## dissociative attachment process e + RuFCl → Cl + RuF⁻ in the gas phase
PBE0-D3(BJ)//ωB97X-D3(BJ) results
remark: not checked against measurements
thermochemical threshold energy at 0 K: 3.06 eV

## gas-phase DEA channel Mo(CF₃)Cl₅ + e⁻ → MoCl₅ + CF₃⁻
PBE0-D3(BJ)//ωB97X-D3(BJ) results
remark: not checked against measurements
thermochemical threshold energy at 0 K: -1.26 eV